DFT results

gaseous SiMe2(NEtMe), name: (ethylmethylamido)dimethylsilicon by ωB97M-V//ωB97X-D3(BJ) -> Si 3p weight in the excess-electron MO of the relaxed anion 60 %, Si 3s weight in the excess-electron MO of the relaxed anion 20 %, C 2p weight in the excess-electron MO of the relaxed anion 7 %, H 1s weight in the excess-electron MO of the relaxed anion 7 %, RMS radius of the excess-electron orbital in the relaxed anion 1.9 angstrom
gaseous SiH2(NsBu2), name: (di-sec-butylamido)dihydridosilicon by ωB97M-V//ωB97X-D3(BJ) -> Si 3p weight in the excess-electron MO of the relaxed anion 68 %, Si 3s weight in the excess-electron MO of the relaxed anion 18 %, H 1s weight in the excess-electron MO of the relaxed anion 7 %, RMS radius of the excess-electron orbital in the relaxed anion 1.8 angstrom
gaseous SiH2Br, name: bromosilyl radical by ωB97M-V//ωB97X-D3(BJ) -> Si 3p weight in the excess-electron MO of the relaxed anion 56 %, Si 3s weight in the excess-electron MO of the relaxed anion 21 %, Br 4p weight in the excess-electron MO of the relaxed anion 13 %, H 1s weight in the excess-electron MO of the relaxed anion 8 %, RMS radius of the excess-electron orbital in the relaxed anion 1.9 angstrom
gaseous SiEtCl2, name: dichloro(ethyl)silicon by ωB97M-V//ωB97X-D3(BJ) -> Si 3p weight in the excess-electron MO of the relaxed anion 42 %, Si 3s weight in the excess-electron MO of the relaxed anion 25 %, Cl 3p weight in the excess-electron MO of the relaxed anion 17 %, C 2p weight in the excess-electron MO of the relaxed anion 10 %, RMS radius of the excess-electron orbital in the relaxed anion 1.9 angstrom
gaseous SeH(SiH3), name: hydrido(silyl)selenium by ωB97M-V//ωB97X-D3(BJ) (remark: the ion is at best metastable) -> Si 3p weight in the excess-electron MO of the relaxed anion 43 %, Se 4p weight in the excess-electron MO of the relaxed anion 30 %, Si 3s weight in the excess-electron MO of the relaxed anion 14 %, H 1s weight in the excess-electron MO of the relaxed anion 8 %, RMS radius of the excess-electron orbital in the relaxed anion 2.4 angstrom
gaseous SiCl2(NEt2), name: dichloro(diethylamido)silicon by ωB97M-V//ωB97X-D3(BJ) -> Si 3p weight in the excess-electron MO of the relaxed anion 37 %, Si 3s weight in the excess-electron MO of the relaxed anion 30 %, Cl 3p weight in the excess-electron MO of the relaxed anion 23 %, RMS radius of the excess-electron orbital in the relaxed anion 1.9 angstrom
gaseous SiMe(SH), name: methyl(sulfanyl)silicon by ωB97M-V//ωB97X-D3(BJ) -> Si 3p weight in the excess-electron MO of the relaxed anion 85 %, S 3p weight in the excess-electron MO of the relaxed anion 9 %, RMS radius of the excess-electron orbital in the relaxed anion 2.1 angstrom
gaseous Si(NSi2H6), name: (disilylamido)silicon by ωB97M-V//ωB97X-D3(BJ) -> Si 3p weight in the excess-electron MO of the relaxed anion 92 %, N 2p weight in the excess-electron MO of the relaxed anion 6 %, RMS radius of the excess-electron orbital in the relaxed anion 2.1 angstrom
gaseous SiMe2(NH2), name: amidodimethylsilicon by ωB97M-V//ωB97X-D3(BJ) -> Si 3p weight in the excess-electron MO of the relaxed anion 57 %, Si 3s weight in the excess-electron MO of the relaxed anion 20 %, H 1s weight in the excess-electron MO of the relaxed anion 10 %, C 2p weight in the excess-electron MO of the relaxed anion 5 %, fraction of the relaxed anion's excess-electron orbital outside the occupied free-atom shells 4 %, RMS radius of the excess-electron orbital in the relaxed anion 1.9 angstrom
gaseous Si(NsBu2), name: (di-sec-butylamido)silicon by ωB97M-V//ωB97X-D3(BJ) (remark: a ground state's spin is unsure) -> Si 3p weight in the excess-electron MO of the relaxed anion 82 %, N 2p weight in the excess-electron MO of the relaxed anion 12 %, fraction of the relaxed anion's excess-electron orbital outside the occupied free-atom shells 5 %, RMS radius of the excess-electron orbital in the relaxed anion 2.3 angstrom
gaseous SiMeI2, name: diiodo(methyl)silicon by ωB97M-V//ωB97X-D3(BJ) -> Si 3p weight in the excess-electron MO of the relaxed anion 37 %, I 5p weight in the excess-electron MO of the relaxed anion 30 %, Si 3s weight in the excess-electron MO of the relaxed anion 23 %, C 2p weight in the excess-electron MO of the relaxed anion 5 %, RMS radius of the excess-electron orbital in the relaxed anion 2.2 angstrom
gaseous Si(GeH3)F3, name: trifluoro(germyl)silane by ωB97M-V//ωB97X-D3(BJ) -> Si 3p weight in the excess-electron MO of the relaxed anion 23 %, Si 3s weight in the excess-electron MO of the relaxed anion 20 %, Ge 4p weight in the excess-electron MO of the relaxed anion 17 %, H 1s weight in the excess-electron MO of the relaxed anion 12 %, Ge 4s weight in the excess-electron MO of the relaxed anion 10 %, F 2p weight in the excess-electron MO of the relaxed anion 8 %